Computed values

compound  space group  system  theory  remark  result
NbPd6Zn  P4/mmm  neutral Nb on the Zn site, 32-atom cell  HISS  -  N(E) within ~0.4 eV of EF 0.234 states/eV per atom
Hf2Ti2N  Cmmm  -  PBEsol  doubtful: it relaxed to a cell whose proportions differ from the given one's by over 8%  N(E) within ~0.4 eV of EF 0.894 states/eV per atom; maximum phonon frequency at Γ (simulation cell) 547.2 cm⁻¹; E_mix (ref. Ti4N and Hf4N, both Cmmm) 21.59 meV atom⁻¹
In2GaP2As  P-3m1  neutral vacant P site, 24-atom cell  mBEEF  -  N(E) within ~0.4 eV of EF 0.336 states/eV per atom
rock salt InTe  -  As-for-In substitution, 6.25% As  v2-sregTM  -  N(E) within ~0.4 eV of EF 0.429 states/eV per atom
IrCo2Cu2Al5  C2/m  -  PBEsol  -  N(E) within ~0.4 eV of EF 0.475 states/eV per atom
Fe4GaAl3  Pmmm  Mn-for-Fe substitution (next to 6 Al and 2 Ga), 1 in 16  PBEsol  -  N(E) within ~0.4 eV of EF 1.071 states/eV per atom; spin polarization around the Fermi energy -54.54 %; total spin magnetic moment of the cell 11.91 Bohr magnetons; largest local spin magnetic moment μ_spin 2.344 Bohr magnetons
MgSc2Zn  P4mm  Al-for-Zn substitution, 1 in 8  OFR2  -  N(E) within ~0.4 eV of EF 0.924 states/eV per atom
Ti2PdSi2  C2/m  Sn-for-Si substitution (next to 3 Pd, 1 Si and 5 Ti), 1 in 12  LDA  -  N(E) within ~0.4 eV of EF 0.653 states/eV per atom
CoAl6Si2  P31m  -  HSE06  -  N(E) within ~0.4 eV of EF 0.199 states/eV per atom
Ir7Co  Fm-3m  -  HSE06  -  N(E) within ~0.4 eV of EF 0.556 states/eV per atom; spin polarization around the Fermi energy -8.02 %; largest local spin magnetic moment μ_spin 2.442 Bohr magnetons
AuBe5-type UPt5  -  -  PBEsol  -  N(E) within ~0.4 eV of EF 1.356 states/eV per atom; spin polarization around the Fermi energy 47.53 %; largest local spin magnetic moment μ_spin 0.758 Bohr magnetons
BaSn2Ge2  I4/mmm  Ca-for-Ba substitution, 1 in 5  r²SCAN  -  N(E) within ~0.4 eV of EF 0.416 states/eV per atom
Chevrel-phase Mo6BiSe8  -  -  PBEsol  -  N(E) within ~0.4 eV of EF 0.419 states/eV per atom
Hf4S3Se3Te2  P1  neutral vacant S site (site 3 of 3), 24-atom cell  HSE06+D3(BJ)  -  N(E) within ~0.4 eV of EF 0.203 states/eV per atom
Y4RhAl  F-43m  Au-for-Rh substitution, 1 in 4  PBEsol  -  N(E) within ~0.4 eV of EF 0.907 states/eV per atom
BaSrPd2Ga2  P-3m1  Sn-for-Ga substitution, 1 in 8  SOGGA  -  N(E) within ~0.4 eV of EF 0.725 states/eV per atom
Ca2Zn3Ga4Si  P-4m2  -  r²SCAN  -  N(E) within ~0.4 eV of EF 0.229 states/eV per atom
ZrNi2Si2  I4/mmm  Fe substituting for Ni, 1 in 10  r²SCAN  -  N(E) within ~0.4 eV of EF 0.565 states/eV per atom
Ta4FeCu  P4/mcc  Al-for-Fe substitution, 1 in 4  WC  -  N(E) within ~0.4 eV of EF 0.993 states/eV per atom
HfTiN2  R-3m  neutral Hf on the Ti site, 28-atom cell  rev-vdW-DF2  -  N(E) within ~0.4 eV of EF 0.374 states/eV per atom
YAgIn5  P4/mmm  -  r²SCAN  -  N(E) within ~0.4 eV of EF 0.390 states/eV per atom
PtAlO4  I4_1md  F-for-O substitution (next to 2 Al and 1 Pt), 1 in 16  r²SCAN  -  N(E) within ~0.4 eV of EF 0.407 states/eV per atom
Mg3Zn8Ga  Cm  -  PBEsol  -  N(E) within ~0.4 eV of EF 0.282 states/eV per atom
Mn3Cr5Co4Ge4  P-43m  -  LDA (VWN)  doubtful  N(E) within ~0.4 eV of EF 0.684 states/eV per atom; spin polarization around the Fermi energy 47.17 %; largest local spin magnetic moment μ_spin 2.485 Bohr magnetons
NbW3S6Se2  P-6m2  neutral Se-on-W antisite (site 2 of 2), 36-atom cell  rev-vdW-DF2  -  N(E) within ~0.4 eV of EF 0.297 states/eV per atom
TaW3S4Se4  Pm  Nb-for-W substitution (site 3 of 3), 1 in 6  HSEsol  -  N(E) within ~0.4 eV of EF 0.293 states/eV per atom
MoCoGe  Pnma  -  HSE06  -  N(E) within ~0.4 eV of EF 0.570 states/eV per atom
Ru4Zn2SnGe  P4/mmm  Sb substituting for Sn, 1 in 4  PBEsol  -  N(E) within ~0.4 eV of EF 0.870 states/eV per atom
HfTa3N6  P2_1/m  S-for-N substitution (site 6 of 6), 1 in 24  PBEsol  -  N(E) within ~0.4 eV of EF 0.230 states/eV per atom
CrMo3C2N2  P3m1  neutral N on the C site (next to 6 Mo), 32-atom cell  TASK  -  N(E) within ~0.4 eV of EF 0.364 states/eV per atom
D019 WIr3  P6_3/mmc  Cr-for-W substitution, 1 in 6  HSE06  -  N(E) within ~0.4 eV of EF 0.368 states/eV per atom; spin polarization around the Fermi energy 9.71 %; total spin magnetic moment of the cell 3.068 Bohr magnetons; largest local spin magnetic moment μ_spin 3.063 Bohr magnetons
LaPdGa2Al4  P4/mmm  Cu-for-Pd substitution, 1 in 4  HSE06  -  N(E) within ~0.4 eV of EF 0.177 states/eV per atom